a-InGaZnO4 model prepared by cooling at 3 K/ps, O atom (bonded to 2 Ga and 1 Zn; 3.02 Å from the defect) at an O vacancy holding one H (charge -1; as H on metal; the missing O was bonded to 1 Ga and 3 Zn; nearest metals Zn at 2.0 Å, Ga at 2.0 Å, In at 2.1 Å, Zn at 2.8 Å and Ga at 2.9 Å) by r2SCAN meta-GGA (remark: such values missed their lab check; a learned potential made the glass; metals trap two of the electrons, and in HSE06 such forms are almost never as stable as charge +1) -> NQCC C_Q for ¹⁷O 4.77 MHz, EFG asymmetry parameter η 0.09